Calculated properties

B2 TiZn, started as Pmma | PBEsol | electronic DOS in a window of about ±0.4 eV centered on the Fermi energy: 0.764 states/eV per atom
four-layer hexagonal BaRuO3, +3% biaxial strain in the (0001) plane, other dimensions held | PBEsol (remark: doubtful) | electronic DOS in a window of about ±0.4 eV centered on the Fermi energy: 0.638 states/eV per atom
trigonal MnFe2Ni9 (P-3m1) | PBEsol | electronic DOS in a window of about ±0.4 eV centered on the Fermi energy: 0.828 states/eV per atom | near-EF spin polarization: -33.19 % | maximum site-projected spin moment: 3.084 μ_B
hexagonal Li9Sn4 (P63/mmc) | PBE | electronic DOS in a window of about ±0.4 eV centered on the Fermi energy: 0.237 states/eV per atom
monoclinic RuCo2NiSi8 (C2/m) | MS2 | electronic DOS in a window of about ±0.4 eV centered on the Fermi energy: 0.335 states/eV per atom
rhombohedral Rh5PtB6 (R32), +0.5% biaxial strain in the (0001) plane | PBE | electronic DOS in a window of about ±0.4 eV centered on the Fermi energy: 0.238 states/eV per atom
hexagonal TiNbAlC (P63mc) | PBEsol | electronic DOS in a window of about ±0.4 eV centered on the Fermi energy: 0.350 states/eV per atom | total-energy difference E − E(ordered P-3m1): -22.03 meV per atom
TiHf2NbO8 (Cmmm), +1.6% biaxial strain in the (001) plane | PBEsol (remark: doubtful) | electronic DOS in a window of about ±0.4 eV centered on the Fermi energy: 0.305 states/eV per atom | near-EF spin polarization: 47.50 %